rhombohedral Bi₃SbTe₆ (space group R3̄m, #166), Ta interstitial defect, an ordered alloy by r²SCAN+rVV10 with HSE06 band edges (remark: a lower state may be missing; a further charge may be stable; this method missed its lab check) -> lower limit of the stable charge states 0.00 e
HfO₂(001) (monoclinic, fluorinated, bridging F: 7.6 nm⁻²), O atom (in C5HF6O2; bonded to C, and to Hf of the surface; one of 2 alike) of reacted hexafluoroacetylacetone (enol) (split into C5HF6O2 (on Hf) and H (on O)), coverage 0.95 per nm² by r²SCAN on r²SCAN+rVV10 geometries (remark: one of several forms of this termination; the surface is metastable, as it has a lower form; other products may be lower) -> Q_Bader of O (ground state) -1.22 e, Q_Bader of O (final state, incl. core-hole charge) -0.73 e, extra electrons in the adsorbate's Bader volumes with the core hole relative to the ground state (overestimate of charge transfer) 0.18, difference between the highest and lowest initial-state O 1s shifts of like atoms 0.17 eV